Computed values

low-density non-crystalline InGaZnO4 (mass density 5.53 g/cm³), O atom (bonded to 1 In, 1 Ga and 1 Zn; 3.06 Å from the defect) at an O vacancy (charge +2; the missing O was bonded to 1 In, 1 Ga and 1 Zn; nearest metals Ga at 1.8 Å, Zn at 1.8 Å, In at 2.2 Å, Zn at 2.8 Å and Zn at 3.3 Å) by r²SCAN (remark: not checked against measurements; a learned potential made the glass; without the cell's charged background, about 0.2 eV higher per unit of positive charge; with the core hole its sign may differ) → initial-state O 1s binding-energy shift (relative to its element's mean in the defect-free film) -0.41 eV, initial-state O 1s binding-energy shift (relative to the same atom without the defect) 0.08 eV